Simulation summary

r²SCAN, against HSE06's band edges gives a cobalt atom occupying an aluminum lattice site in monoclinic AlNbO4 (#12) an E_C − E_D of 3.47 eV, an acceptor level above the VBM of 3.49 eV and an ionization energy of the deepest defect level, measured from the nearer band edge of 1.64 eV. DFT (r2SCAN) predicts that GeSi15F64 (P-43m) has a mass per unit volume of 2.30 g/cm3, an energy relative to competing phases of 0 meV atom⁻¹ and an energy of cohesion of 4.92 eV per atom. r²SCAN+rVV10 gives the (010) surface of LaTiBi3 (Pbcm) a vacuum work function of 4.12 eV. DFT (r2SCAN) predicts that the (21-30) surface of Er6MnBi2 (P-62m) has a specific surface energy of 0.97 J/m². DFT (PBEsol) predicts that the (21-30) Sc2RuAl3 surface (#194) has a vacuum work function of 3.82 eV. r²SCAN+rVV10 predicts that GeSi2Se6 (#43) has a mass per unit volume of 3.97 g/cm3, an energy relative to competing phases of 9 meV atom⁻¹ and an energy of cohesion of 3.75 eV per atom. hybrid DFT (HSE06) gives Ca3GeBr2 (#12) a magnetization M of 0.00 μB per atom. DFT (r2SCAN) gives the (10-2) surface of SrGaTaO5 (C2/c) a VBM depth below vacuum of 6.86 eV. hybrid DFT (HSE06) gives Na4MnO4 (#2) a calculated minimum direct band gap of 2.54 eV. DFT (r2SCAN) gives Fe3Si (Fm-3m) an elongation of the Wulff shape of 1, a flatness of the Wulff construction of 1, a mean surface energy of the equilibrium morphology of 2.218 J/m², an energy of formation for a particle 5 nanometres in size of -0.013 eV per atom and an ECS sphericity of 0.97. DFT (r2SCAN) predicts that a neutral missing selenium atom in CuScSe2 (#12) has a change in net magnetic moment per vacancy of 0.00 μ_B. DFT (r2SCAN) predicts that Rh3Zn2Sb (P-3m1) has a cell volume per atom of 14.5 A^3/atom. r²SCAN+rVV10 predicts that Ag2In2Te3Se (#5) has a cell volume per atom of 31.9 A^3/atom. DFT (r2SCAN) gives ThPdAl (#189) a formation energy per atom of -0.83 eV per atom. DFT (r2SCAN) gives La2MgNiO6 (#148) a mass per unit volume of 6.66 g/cm3, an energy relative to competing phases of -45 meV atom⁻¹ and an energy of cohesion of 5.95 eV per atom. r²SCAN+rVV10 predicts that CuPdSe2 (#53) has a formation energy per atom of -0.23 eV per atom. Measurements on SrBi2Ta2O9 (Cmc21) find a band gap of 3.94 eV (photoconductivity). DD-r²SCANH with spin-orbit coupling predicts that ferroelectric SrBi2Ta2O9 has a calculated E_g of 4.37 eV. DFT (r2SCAN) gives Al2CS (#166) a formation energy per atom of -0.73 eV per atom. DFT (r2SCAN) predicts that the (11-20) Fe3GaSi2 surface (#164) (non-spin-polarized) has a vacuum work function of 4.85 eV. DFT (r2SCAN) gives the (0001) surface of NiSnO3 (R-3) a specific surface energy of 0.96 J/m². DFT (r2SCAN) gives phosphorus at an interstitial site in AlRuO4 (#14) (remark: may include the filling of a band, with the framework broken) a single-atom phosphorus binding energy in the host of 4.77 eV. DFT (r2SCAN) predicts that CrRh7 (#225) has a shear modulus μ of 152 GPa and an E of 382 GPa. r²SCAN+rVV10 gives a neutral missing tellurium atom in Cd4TeSe3 (#215) (Te-rich) an E_f of 2.65 eV. r²SCAN+rVV10 gives La16Cu15CdSb32 (#121) (non-spin-polarized) a formation energy per atom of -0.84 eV per atom. hybrid DFT (HSE06) predicts that Ba15SrTi24O64 (Cm) has a calculated E_g of 4.34 eV. r²SCAN+U predicts that ZrV3O9 (#2) (remark: the magnetic order is undecided) has a magnetization M of 0.08 μB per atom. In experiments on Ta5Si3 (I4/mcm), the resistivity is 108 μΩ cm. DFT (r2SCAN) predicts that α-Ta5Si3 has an intrinsic resistivity at 300 K of 73.8 uOhm cm. r²SCAN+DMFT on the frontier bands at 600 K, paramagnetic gives pyrochlore Lu2V2O7 (bands: r2scan, kelvin: 600) an E_g from paramagnetic frontier-band DMFT of 2.0 eV and a persistent local magnetic moment along one axis in the paramagnetic state (frontier-band DMFT) of 1 μ_B. DFT (r2SCAN) gives the (111) LiCu surface (#227) a specific surface energy of 0.73 J/m². DFT (r2SCAN) gives Ba18Sr35ZnO54 (#1) a mass per unit volume of 5.40 g/cm3, an energy relative to competing phases of 36 meV atom⁻¹ and an energy of cohesion of 5.20 eV per atom. DFT (r2SCAN) gives Mg2Pt2Ga (#164) a cell volume per atom of 17.6 A^3/atom. DFT (r2SCAN) gives CaCu3Ga2Sb2O12 (#201) a formation energy per atom of -1.65 eV per atom.